Simulation summary

Within DFT-r2SCAN, K3EuGe3O8(OH)2 in Pnma is found to have a conduction-band effective mass of 12.00 m₀.
PaO2Br in Cmcm was studied in r2SCAN+rVV10, where its conduction-band effective mass equals 16.00 m₀.
Within DFT-r2SCAN, CmSF in P4/nmm is found to have a conduction-band effective mass of 0.49 m₀.
Within DFT-r2SCAN, Cs₂NaAlH₆ in R3̄m, no. 166 is found to have a conduction-band effective mass of 0.42 m₀.